First-principles data

## bare Si(100), with buckled dimers (p(2×2)), C atom (bonded to H and 2 C, and to Si of the surface; one of 2 alike) of intact adsorbed thiophene, coverage 0.85 per nm²
r²SCAN on r²SCAN+rVV10 geometries results
ground-state Bader charge of C: -0.51 e
Q_Bader of C (final state, incl. core-hole charge): -1.20 e
Bader electrons gained by the adsorbate upon core-hole creation (overestimates the charge transfer): 0.50

## 4H-SiC (space group P63mc), F on C's site next to interstitial F, 4H polytype, charge 0, on the C site with 4 Si at 1.89 Å
DFT-r2SCAN results
mean Bader charge per atom for 6 C atoms lying 3.2 Å from the defect center: -2.76 e
QTAIM charge of a single Si atom 3.6 Å away from the defect centre: 2.72 e

## α-cristobalite SiO₂ (101) with silanol number αOH = 4.9 nm⁻² (single silanols), C atom (in C9H24HfN3; bonded to 2 H, N and C; one of 3 alike) of the adsorbed product of the step O-H* + Hf(NEtMe)4 → O-Hf(NEtMe)3* + HNEtMe, adsorption density 0.61 nm⁻²
r²SCAN on r²SCAN+rVV10 geometries results
remark: the product may have lower forms
ground-state Bader charge of C: 0.39 e
Q_Bader of C (final state, incl. core-hole charge): -0.72 e
Bader electrons gained by the adsorbate upon core-hole creation (overestimates the charge transfer): 0.09
range of initial-state C 1s core-level shifts among like atoms (max − min): 0.24 eV

## clean monoclinic HfO₂(1̄11) slab, C atom (in C4H10N; bonded to N and 3 C) of reacted SiH2(NHtBu)2 (split into C4H12NSi (on Hf and O) and C4H10N (on Hf)), adsorption density 0.76 nm⁻²
r²SCAN on r²SCAN+rVV10 geometries results
remark: other products may be lower
ground-state Bader charge of C: 0.45 e
Q_Bader of C (final state, incl. core-hole charge): -0.67 e
Bader electrons gained by the adsorbate upon core-hole creation (overestimates the charge transfer): 0.19

## Ir(111) surface with a 1/4 ML (2×2) oxygen overlayer in fcc hollow sites, C atom (bonded to 3 H and N; C-N 1.36 Å; one of 2 alike) of intact adsorbed HfCp(NMe2)3, adsorption density 0.98 nm⁻²
r²SCAN on r²SCAN+rVV10 geometries results
ground-state Bader charge of C: 0.50 e
Q_Bader of C (final state, incl. core-hole charge): -0.67 e
Bader electrons gained by the adsorbate upon core-hole creation (overestimates the charge transfer): 0.72
range of initial-state C 1s core-level shifts among like atoms (max − min): 0.09 eV

## Ru(0001)-(1×1)-H with H in all fcc hollows, C atom (in C4HF6; bonded to H and 2 C, and to Ru of the surface) of reacted hexafluorobutadiene (turned into C4HF6 (with H from the slab, on Ru)), adsorption density 0.99 nm⁻²
r²SCAN on r²SCAN+rVV10 geometries results
remark: other products may be lower
ground-state Bader charge of C: -0.03 e
Q_Bader of C (final state, incl. core-hole charge): -1.00 e
Bader electrons gained by the adsorbate upon core-hole creation (overestimates the charge transfer): 0.64

## clean Mo(110) surface, C atom (bonded to 3 H and C; C-C 1.50 Å) of intact adsorbed acetone, adsorption density 0.89 nm⁻²
r²SCAN on r²SCAN+rVV10 geometries results
ground-state Bader charge of C: -0.02 e
Q_Bader of C (final state, incl. core-hole charge): -1.11 e
Bader electrons gained by the adsorbate upon core-hole creation (overestimates the charge transfer): 0.52

## amorphous Al2O3 with 7.2 OH per nm², C atom (bonded to H and 2 C; one of 5 alike) of intact adsorbed aniline, coverage 0.90 per nm²
r²SCAN on r²SCAN+rVV10 geometries results
remark: one small patch, and a learned potential made the glass; the surface is metastable, as it has a lower form
ground-state Bader charge of C: 0.17 e
Q_Bader of C (final state, incl. core-hole charge): -1.23 e
Bader electrons gained by the adsorbate upon core-hole creation (overestimates the charge transfer): 0.08
range of initial-state C 1s core-level shifts among like atoms (max − min): 0.17 eV

## β-Si₃N₄(0001) slab terminated by 6.0 NH₂ and 6.0 NH per square nanometer of surface, C atom (in C7H9Ru; bonded to 3 H and C) of the adsorbed product of the step N-H* + Ru(EtCp)2 → N-Ru(EtCp)* + EtCpH, adsorption density 0.67 nm⁻²
r²SCAN on r²SCAN+rVV10 geometries results
remark: the product may have lower forms
ground-state Bader charge of C: 0.02 e
Q_Bader of C (final state, incl. core-hole charge): -1.12 e
Bader electrons gained by the adsorbate upon core-hole creation (overestimates the charge transfer): 0.10

## gaseous 1,4-di-tert-butyl-1,4-diazabutadiene (tBu-dad), C atom (bonded to N and 3 C; one of 2 alike), isolated molecule
r²SCAN on r²SCAN+rVV10 geometries results
ground-state Bader charge of C: 0.41 e
Q_Bader of C (final state, incl. core-hole charge): -0.70 e

## bare β-Ga₂O₃ (010) surface, C atom (in C5HF6O2; bonded to 3 F and C; C-F 1.31 to 1.42 Å, C-C 1.57 Å) of reacted hexafluoroacetylacetone (enol) (split into C5HF6O2 (on Ga and O) and H (on O)), adsorption density 0.73 nm⁻²
r²SCAN on r²SCAN+rVV10 geometries results
remark: the surface is metastable, as it has a lower form; other products may be lower; less sure, as electrons probably drifted into a level that the hole pulls down
Q_Bader of C (final state, incl. core-hole charge): 0.93 e
Bader electrons gained by the adsorbate upon core-hole creation (overestimates the charge transfer): 0.23

## clean Cu(111) surface, C atom (bonded to 3 C, and to Cu of the surface) of intact adsorbed benzaldehyde, adsorption density 1.14 nm⁻²
r²SCAN on r²SCAN+rVV10 geometries results
ground-state Bader charge of C: -0.14 e
Q_Bader of C (final state, incl. core-hole charge): -1.28 e
Bader electrons gained by the adsorbate upon core-hole creation (overestimates the charge transfer): 0.89